Computed values

At the HSE06 level, a neutral Ga interstitial in InGa5Sb6 [R3] (24-atom cell, from the pure elements) (remark: doubtful: it includes the strain energy of another functional's geometry) shows a formation energy E_f of 1.88 eV.

At the PBEsol level, neutral Ga(Te) (site 1 of 6) in monoclinic In6GaTe6Se [Cm] (42 atoms per supercell, pure elements as reference) (remark: doubtful) shows a formation energy E_f of 0.48 eV.

According to PET-MAD-S 1.6 (machine-learned potential), neutral V(Ga) in monoclinic ordered In0.6Ga0.4P0.4Sb0.6 [C2] (30 atoms per supercell, pure elements as reference) has a formation energy E_f of 2.74 eV.

At the PET-OMat-S+D3(BJ) (machine-learned potential) level, a neutral W-on-Mo antisite in WMoSSe3 [P21/m] (24-atom cell, from the pure elements) shows a formation energy E_f of 0.32 eV.

At the HSE06 level, neutral Sn(Te) (next to 6 Sn) in monoclinic Sn4Ge2S3Te3 [Pm] (24 atoms per supercell, pure elements as reference) (remark: doubtful: it includes the strain energy of another functional's geometry) shows a formation energy E_f of 1.52 eV.

At the PBEsol level, neutral B(i) in monoclinic Ti11Sb5 [C2] (Sb-rich limit, 32-atom supercell) shows a formation energy E_f of 1.38 eV.

According to PBEsol, a neutral Ni vacancy in ScPd2Ni [P4/mmm] (32-atom cell, from the pure elements) has a formation energy E_f of 1.26 eV.

At the LDA level, a neutral Mg-on-Zn antisite (site 2 of 4) in Mg3ScZn8 [P3m1] (36-atom cell, from the pure elements) (remark: doubtful: it includes the strain energy of another functional's geometry) shows a formation energy E_f of 0.46 eV.

At the SOGGA level, neutral V(La) (8-fold site) in monoclinic La3Ir3Ga2 [P2_1/m] (32 atoms per supercell, pure elements as reference) (remark: doubtful: it includes the strain energy of another functional's geometry) shows a formation energy E_f of 3.92 eV.

According to HSE06, neutral V(Al) in tetragonal MgY2Al [P4/mmm] (32 atoms per supercell, pure elements as reference) (remark: doubtful: it includes the strain energy of another functional's geometry) has a formation energy E_f of 2.49 eV.

At the HSE06+D3(BJ) level, neutral V(Se) (site 7 of 7) in trigonal ordered HfSe1.75Te0.25 [P3m1] (36 atoms per supercell, pure elements as reference) (remark: doubtful: it includes the strain energy of another functional's geometry) shows a formation energy E_f of 4.51 eV.

According to HSE06, a neutral Mn-on-Sb antisite in LiMnSb [P4/nmm] (24-atom cell, from the pure elements) (remark: doubtful: it includes the strain energy of another functional's geometry) has a formation energy E_f of 4.65 eV.

At the HSE06 level, neutral V(C) in monoclinic Si4C [C2/m] (Si-rich limit, 30-atom supercell) (remark: doubtful: it includes the strain energy of another functional's geometry) shows a formation energy E_f of 1.39 eV.

According to PBEsol, neutral Ge(i) in hexagonal Ti4GeC2P [P-6m2] (32 atoms per supercell, pure elements as reference) has a formation energy E_f of 2.91 eV.

According to r2SCAN, neutral V(Cd) in tetragonal TlCdF2Cl [P4mm] (30 atoms per supercell, pure elements as reference) (remark: doubtful: it includes the strain energy of another functional's geometry) has a formation energy E_f of 3.98 eV.

According to SG4, neutral H(i) in tetragonal ZrRh5P [P4/mmm] (28 atoms per supercell, pure elements as reference) has a formation energy E_f of -0.41 eV.

At the mBEEF level, a neutral H interstitial in K5PtAuO2 [P4/mmm] (36-atom cell, from the pure elements) (remark: doubtful: it includes the strain energy of another functional's geometry) shows a formation energy E_f of -0.09 eV.

According to r2SCAN, neutral V(Ge) in tetragonal CaRhGeSi2 [I4mm] (25 atoms per supercell, pure elements as reference) has a formation energy E_f of 1.71 eV.

At the MACE-MPA-0 (machine-learned potential) level, neutral V(Mo) in hexagonal TiNbMo2N4 [P-6m2] (32 atoms per supercell, pure elements as reference) shows a formation energy E_f of 1.54 eV.

According to PBEsol, neutral Ir(Pt) in rhombohedral Mo3IrPtAl3 [R3] (32 atoms per supercell, pure elements as reference) has a formation energy E_f of 0.00 eV.

At the HSE06 level, a neutral C interstitial in CaTaGe [P4/nmm] (24-atom cell, from the pure elements) (remark: doubtful: it includes the strain energy of another functional's geometry) shows a formation energy E_f of -0.71 eV.

According to PBEsol, neutral Ni(Co) in cubic ZrCoNiZn [F-43m] (32 atoms per supercell, pure elements as reference) (remark: doubtful) has a formation energy E_f of -0.41 eV.

At the LDA level, neutral V(Te) (site 3 of 5) in monoclinic CdHg5STe5 [Cm] (36 atoms per supercell, pure elements as reference) (remark: doubtful: it includes the strain energy of another functional's geometry) shows a formation energy E_f of 2.06 eV.

At the PBEsol level, a neutral Fe vacancy in TaFeAs [Pnma] (24-atom cell, from the pure elements) shows a formation energy E_f of 0.87 eV.

According to vdW-DF3-opt1, neutral Ga(i) in tetragonal YGa6 [P4/nbm] (Ga-rich limit, 28-atom supercell) (remark: doubtful: it includes the strain energy of another functional's geometry) has a formation energy E_f of 1.15 eV.

At the r2SCAN level, neutral Va(Ni) in monoclinic Ni2VPO7 [Cm] (33 atoms per supercell, pure elements as reference) shows a formation energy E_f of 3.60 eV.

At the TM level, neutral V(Cu) (12-fold site) in hexagonal ZrCu5 [P6/mmm] (Cu-rich limit, 36-atom supercell) (remark: doubtful: it includes the strain energy of another functional's geometry) shows a formation energy E_f of 1.40 eV.

According to r2SCAN, a neutral S interstitial in KLaGeS4 [P21] (28-atom cell, from the pure elements) has a formation energy E_f of 0.66 eV.

At the PBEsol level, neutral N(i) in cubic ZnGaBi [F-43m] (24 atoms per supercell, pure elements as reference) (remark: doubtful) shows a formation energy E_f of 1.28 eV.

According to r2SCAN, a neutral Nb vacancy (site 2 of 3) in TaNb3O10 [P1] (28-atom cell, from the pure elements) has a formation energy E_f of 13.58 eV.

At the PBEsol level, neutral V(Al) (site 1 of 2) in tetragonal ordered Sc0.2Al0.8N [I-4m2] (50 atoms per supercell, pure elements as reference) shows a formation energy E_f of 9.28 eV.

According to PBEsol+D3, neutral V(Cd) in tetragonal ordered Mg0.5Cd0.25Zn0.25O [P4/mmm] (32 atoms per supercell, pure elements as reference) (remark: doubtful: it includes the strain energy of another functional's geometry) has a formation energy E_f of 4.14 eV.